Simulation summary

crystal  symmetry  system  functional  remark  calculated band gap [eV]
NaPd3  Pm-3m, cubic  -  r²SCAN  -  0.0
orthorhombic MnCoGe  -  -  r²SCAN  -  0.0
VO2F·H2O  P1  -  HSE  -  3.3
In15RhMo8O48  Cmm2, orthorhombic  -  r2SCANh  -  1.5
Ta3V10S25  P-3m1, trigonal  -  r²SCAN  -  0.0
MgBeS2  I-42d  -  DD-RSH-CAM  -  5.0
TmHfN2  R-3m  -  GGA-PBEsol  4f levels left out  0.0
ScSbSi2Se6  R3, rhombohedral  -  HSE  -  2.1
Hf7SnO16  P1, triclinic  -  HSE  -  5.2
Ba2C3  C2/m, monoclinic  start: r²SCAN  GW (G0W0 from r2SCAN)  -  0.9
CuMg12Zn2MoTe16  I-42m, tetragonal  -  HSE  -  1.1
W3Re2C4  P63/mmc  -  r²SCAN  -  0.0
K4CuCl5  P2/c  -  HSE  -  4.7
YTc3B2  P6/mmm, hexagonal  -  r²SCAN  -  0.0
Ni4SnSb12  Im-3, cubic  -  r²SCAN  -  0.0
Sc8Ti7N14  C2/m, monoclinic  -  r²SCAN  -  0.0
CrSn4O11  P-1, triclinic  -  HSE  -  3.1
La3RuPt2In3  P-62m  -  r²SCAN  -  0.0
Na12Fe12Te7SeO48  R-3, rhombohedral  -  HSE  -  3.7
Mg5Al2Te4Se4  I-4m2, tetragonal  -  r2SCAN+rVV10  -  2.5
CsTlMgSnO4  R3, rhombohedral  -  HSE  -  4.1
Ba5Sc2Sn2O11F2  I4/mmm, tetragonal  -  HSE  -  3.3
B3As2P  Cc, monoclinic  -  HSE06+D3  -  1.8
GdPaZr4O12  C2/m  -  HSE  -  4.7
RbAlTe2  I4/mcm  -  r²SCAN  -  2.3
Nb4N5  P6_3/mmc, hexagonal  spin-unpolarized  r²SCAN  -  0.0
BaAc9ON8H  P4/m, tetragonal  -  r²SCAN  -  0.0
Ba15V32Sb2O83(SeO3)15  P1, triclinic  -  r²SCAN  -  0.8
InGa3Sb2As2  C2, monoclinic  -  HSE  -  0.8
CuNbMo2Se6  Cmc2_1, orthorhombic  -  HSE  -  1.0
MgZn2F6  P4_2/mnm, tetragonal  -  HSE  -  7.0
Cd3TeO6  R-3  -  HSE  -  2.5